Simulation summary

Compound & System & Theory & Remark & ⁷⁵As isotropic hyperfine coupling constant a$_{iso}$ [MHz] & ⁷⁵As anisotropic hyperfine constant b (A∥ = a + 2b) [MHz] \\
\hline
zinc-blende gallium arsenide & Ga$_\text{As}$ center, charge -1, spin 1/2, about C3v symmetry, nucleus: As with 4 Ga at 2.44 to 2.48 Å, 3.95 Å from the atom with the most spin, mean of 3 alike & PBEsol on HSE06 geometries & the isotropic part lacks core polarization; in a test radical the isotropic part was over 25% off the all-electron value & 31.0 & 13.3 \\